We ran r²SCAN on Be on C's site in 4H-SiC [P63mc] (on the quasi-cubic site of C, net spin 1 μB at charge +3 and 0 μB at charge +2) (remark: it has rearranged away from the named sites) and found that its configuration coordinate displacement ΔQ for the +3/+2 transition is 1.88 amu^½ Å and its maximum displacement of any atom between the q = +3 and q = +2 geometries is 0.24 angstrom.
We ran ωB97M-V/SMD//B3LYP-D4 on the first transition state in the aqueous cleavage of the Si-H bond of Si(SiH3)(CH3)(OH)-H (a cluster model of silicon with carbon) by HF (3 further explicit waters, etchant at 1 mol/L, associative path; at this point: Si-F forms and 2 H transfers) and found that its Si-H Wiberg bond order (bond to the leaving group) is 0.90, its intrinsic atomic orbital partial charge on the central silicon atom is 1.08 e, its IAO charge on the leaving H is -0.19 e and its Wiberg index for the partially formed Si-F bond is 0.26.
When a C atom (bonded to H and 2 C, and to Ru of the surface; one of 4 alike) of intact adsorbed HfCp(NMe2)3 on bare RuAl(110) (coverage 1.00 per nm²) is calculated with RPBE ΔSCF on r²SCAN+rVV10 geometries (remark: its lab check passed, but had no case like this; partly dissociated, with a bond stretched by over 18%; at best metastable, as a reacted form is lower), the C 1s XPS peak position on a Fermi-referenced binding-energy scale calibrated with one measured line is 283.89 eV.
We ran r²SCAN+rVV10 on bis(2,4-dimethylpentadienyl)ruthenium adsorbed on bare C54-TiSi2(001) (1.57 nm² cell) (remark: crowded by its periodic images; includes a rearrangement of the surface; the adsorbed molecule has a nearly broken bond; the slab has a lower form) and found that its adsorption-induced change in cell dipole moment, positive with the positive end outward is 0.61 e Å, its work function change upon adsorption is -0.73 eV, its ZPE correction to the adsorption energy is -0.12 eV and its harmonic adsorption entropy at 250 °C and 1 bar is -203 J/(mol K).
We ran r²SCAN on an O atom (neighbours Ga at 1.85 Å (which has 4 O), Ga at 1.90 Å (4 O), Zn at 2.19 Å (5 O), Ga at 2.26 Å (5 O); 3.11 Å from the defect) at an O vacancy holding one H (charge -1; as H on metal; the missing O was bonded to 1 Ga and 3 Zn; nearest metals Ga at 1.6 Å, Zn at 1.6 Å, Ga at 2.0 Å, Ga at 3.2 Å and Ga at 3.3 Å) in amorphous InGaZnO_x (In/Ga/Zn molar ratio 1/3/2) (remark: not checked against measurements; a learned potential made the glass; it may ionize in a larger cell; metals trap two of the electrons, and in HSE06 such forms are almost never as stable as charge +1; without the cell's charged background, about 0.2 eV higher per unit of positive charge; with the core hole its sign may differ) and found that its initial-state oxygen 1s core-electron binding energy minus its mean value in the film without defects is 0.02 eV and its initial-state O 1s core-level binding energy shift relative to the same atom in the defect-free structure is -0.52 eV.
We ran HSE06 on r²SCAN+rVV10 geometries on Ce-doped m-ZrO2 (P21/c), 6.25 cat% Ce (-1% biaxial strain relative to the polar phase's (001) plane, lowest-energy orientation for this phase, one Zr30Ce2O64 SQS cell) (remark: not checked against measurements) and found that its top of the occupied states relative to that of the polar orthorhombic Pca2_1 film, anion-aligned is -0.11 eV and its anion-aligned conduction band edge, with the polar Pca21 film's conduction band edge as zero is 0.10 eV.
We ran HISS on one added water molecule (whole or as two hydroxyls) in amorphous Ga-Zn oxide (Ga:Zn = 5:1) (at a site beside a void where it rests at charge 0 as two hydroxyls, with O bonded to Ga at 1.91 Å, Zn at 2.08 Å, and O bonded to Ga at 1.95 Å, Zn at 2.08 Å, Ga at 2.09 Å, Fermi level at the conduction band minimum, against water vapour) (remark: a learned potential made the glass; not checked against measurements, and a related check on crystals missed; without dispersion; one site in one model) and found that its charged-state formation energy (q = 0) is -0.62 eV.
When the reaction BuSH → SBu* + H* (by S-H scission, opening one of the surface's Si-O bonds; BuSH = butanethiol) on dried amorphous SiO2 surface exposing strained Si sites (free OH density 1.4 nm⁻²) (A = 1.45 nm², P = 10 Pa) is calculated with transition-state theory on rev-vdW-DF2//r²SCAN+rVV10 (remark: this method missed its lab check on sticking probabilities; one patch of a glass that a learned potential made; the product can fall back, so it assumes a further step that takes 1 s; the slab has a lower form), the lg(r_net / s⁻¹) per site, competing pathways excluded, T = 150 °C is 4.4, the lg(r_net / s⁻¹) per site, competing pathways excluded, T = 250 °C is 2.4, the lg(r_net / s⁻¹) per site, competing pathways excluded, T = 350 °C is -0.2 and the lg(r_net / s⁻¹) per site, competing pathways excluded, T = 450 °C is -2.1.
When the reaction Ta-O + H2 → Ta-H + H-O of one molecule with one Ta-O bond in amorphous phase of Ta2O5 (one representative site, d(Ta–O) = 1.95 Å, ∠Ta–O–Ta = 145°, attacked Ta bound to 6 O, leaving O to 2 Ta) is calculated with r²SCAN+rVV10 (remark: not checked against measurements; a learned potential made the glass; the search is unsure in glasses with a metal), the reactant complex energy with respect to the isolated molecule and the empty glass is 0.79 eV.
We ran PBEsol on HSE06 geometries on a W dopant on a Ti site in rutile (titanium dioxide) (charge +1, spin 1/2, about D2h symmetry, nucleus: W with 6 O at 1.91 to 1.98 Å, part of the defect and with the most spin) (remark: transition-metal guests' couplings missed their lab check; the orbital term is left out, and may be large; the isotropic part lacks core polarization) and found that its b(¹⁸³W) (hyperfine tensor with A∥ = a + 2b) is -17.6 MHz.
When rock-salt ZnO doped with 16.7 at.% Be (cation basis) (stress-free, Zn40Be8O48 SQS supercell, one configuration) is calculated with HSE06 on r²SCAN+rVV10 geometries (remark: this method missed its lab check), the calculated band gap (counting any defect levels) is 3.15 eV.
We ran transition-state theory on rev-vdW-DF2//r²SCAN+rVV10 on a full inhibitor layer of (dimethylamino)trimethylsilane (bound by SiMe3(NMe2) → SiMe3(NMe2)*) on fluorine-functionalized amorphous Al2O3 at a coverage of 7.2 F/nm² (1.11 nm² periodic slab, molecular surface concentration 0.9 nm⁻²) (remark: r2SCAN+rVV10 missed its lab check on layers' densities and losses; one more molecule would fit; one patch of a glass that a learned potential made; the slab has a lower form) and found that its log10 k_des (k_des in s⁻¹) for desorption of the intact molecule at 150 °C is 0.7, its log10 k_des (k_des in s⁻¹) for desorption of the intact molecule at 250 °C is 4.3, its log10 k_des (k_des in s⁻¹) for desorption of the intact molecule at 350 °C is 6.8 and its log10 k_des (k_des in s⁻¹) for desorption of the intact molecule at 450 °C is 8.6.
When oxygen interstitial defect in amorphous In-Ga-Zn oxide of metal composition In:Ga:Zn = 5:1:3 (peroxide site, bond lengths at q = 0: O(1)–Zn 2.03 Å, O(1)–In 2.18 and 2.65 Å, O(2)–In 2.10 and 2.16 Å) is calculated with HSE06 (relaxed in HSE06) (remark: a learned potential made the glass; not checked against measurements, and a related check on crystals missed; the RPA puts such levels lower in energy; one site in one model), the (2-/0) thermodynamic transition level below the conduction band edge is 0.68 eV.
We ran HSE on a C interstitial defect in zincblende Si0.5Ge0.5 (an ordered alloy, charge -1, spin 1/2, about Cs symmetry, nucleus: Ge with 1 C at 1.88 Å and 2 Si at 2.32 Å, with the most spin) (remark: the isotropic part lacks core polarization) and found that its smallest-magnitude principal value of the ⁷³Ge hyperfine tensor is -29.0 MHz, its germanium-73 hyperfine tensor eigenvalue with the middle absolute value is -29.4 MHz and its ⁷³Ge principal hyperfine coupling constant (largest in magnitude) is -94.2 MHz.
When interstitial Ag in β-MoSi2 [P6222] (with the pure elements as reservoirs) is calculated with HSE (remark: an unsure finite-size correction; a lower state may be missing; not checked against measurements), the defect formation energy at mid-gap is 7.53 eV, the ground-state defect charge for EF − EV = Eg/2 is 1 e, the E_f(q = +1, EF = E_VBM) is 7.26 eV and the E_f(q = -1, EF = E_VBM) is 8.20 eV.
We ran PBE0-D3(BJ)/SMD//B3LYP-D4 on Ge–O bond cleavage in Ge(OH)3-OSi(OH)3 (a cluster model of SiGe oxide) by HF in aqueous solution (associative pathway, 3 additional explicit waters, etchant concentration 1 mol/L) (remark: this method missed its lab check) and found that its Gibbs free energy of association of the separated reactants into the reactant complex at 25 °C is 5.4 kJ/mol, its first transition-state free energy referenced to the reactants at infinite separation (germanium–fluorine bond formation, 25 °C) is 28.3 kJ/mol, its Gibbs free energy of the first intermediate (adduct) relative to the separated reactants at 25 °C is 12.4 kJ/mol, its Gibbs free energy of the second transition state (H transfer) relative to the separated reactants at 25 °C is 14.9 kJ/mol, its Gibbs energy ΔG of the 2nd intermediate (addition complex) relative to the infinitely separated reactants at 25 °C is 16.3 kJ/mol and its Gibbs free energy of TS3 (Ge-O bond cleavage) relative to the separated reactants at 25 °C is 24.4 kJ/mol.